Computed values

| crystal | space group | functional | remark | result |
|---|---|---|---|---|
| RbCsSe | P4/nmm | SCAN | - | V/N 42.7 Å³ per atom |
| RbLiCdS2 | I-4m2 | HSE06 | - | calculated direct band gap 3.047 eV |
| NaCa2SbO | P4/mmm | MACE-MPA-0+D3(BJ) (machine-learned potential) | - | Hill shear modulus 44.31 GPa; isotropic Young's modulus in the Voigt–Reuss–Hill (VRH) scheme 107.0 GPa; stiffness matrix element C11 114.7 GPa; stiffness matrix element C12 42.40 GPa; stiffness matrix element C13 31.02 GPa; stiffness matrix element C33 110.5 GPa |
| Rh4Ni | Immm | MACE-MPA-0 (machine-learned potential) | - | V/N 13.7 Å³ per atom |
| PbMg4S3Se2 | C2/m | PET-OMat-S (machine-learned potential) | - | lowest zone-centre optic mode frequency (negative when imaginary) 52.95 cm-1 |
| MnNiPdSe6 | P312 | r2SCAN+rVV10 | not the ground state | total magnetic moment per atom 0.34 μ_B/atom |
| RbLiHgF6 | P312 | vdW-DF-C09 | without LO-TO splitting | highest phonon wavenumber at q = 0 (without LO–TO splitting) 429 cm-1 |
| PdSbSe | Pmn21 | LAK | - | electronic density of states near the Fermi level (within about 0.2 eV) 0.473 states/eV per atom |